| crystal | symmetry | system | theory | remark | result |
|---|---|---|---|---|---|
| orthorhombic NbMo | Cmm2, #35 | - | LAK | - | ΔHf -0.06 eV per atom |
| orthorhombic ordered Mg₀.₅Zn₀.₅F₂ | Cmmm, #65 | - | HSE06@PBE | - | calculated band gap Eg 7.72 eV |
| triclinic Te₄Se₅ | P1, #1 | +1.5% biaxial strain in the (100) plane | GGA-PBEsol | - | energy difference ΔE with respect to the unstrained lattice 2.200 meV/atom; average in-plane stress (tensile positive) 0.879 GPa |
| tetragonal TaCoCuAl | P4mm, #99 | - | PET-OMat-S (machine-learned potential) | without LO-TO splitting | top zone-centre optical mode 316 cm⁻¹ |